DFT results

Substitutional silicon on the arsenic site adjacent to substitutional oxygen on the arsenic site (Si_As–O_As) in cubic gallium(III) arsenide (charge -1, spin 1/2, about C1 symmetry, nucleus: As with 4 Ga at 2.44 to 2.47 Å, 2.47 Å from the atom with the most spin) was studied in PBEsol on HSE06 geometries (remark: this charge is never the stable one; the isotropic part lacks core polarization; in a test radical the isotropic part was over 25% off the all-electron value), where its isotropic ⁷⁵As hyperfine coupling a equals 79.9 MHz and its axial ⁷⁵As hyperfine coupling b (A∥ = a + 2b) equals 12.2 MHz.